Calculated properties

At the r2SCAN meta-GGA level, a random mixed crystal of Mn0.25Zn0.75S (F-43m) shows a net magnetic spin moment μ_spin of 0.00 Bohr magnetons per atom and a volume expansion relative to Vegard's rule of 0.3 %.
At the r2SCAN+U level, a random mixed crystal of Co0.375Ni0.625O (Fm-3m) shows a net magnetic spin moment μ_spin of 0.00 Bohr magnetons per atom.
At the r2SCAN meta-GGA level, a random mixed crystal of Y1.25Gd0.75Ti2O7 (Fd-3m) shows a net magnetic spin moment μ_spin of 0.00 Bohr magnetons per atom.
At the r2SCAN+U level, a random alloy of V0.5Cr1.5O3 (R-3c) shows a net magnetic spin moment μ_spin of 0.00 Bohr magnetons per atom.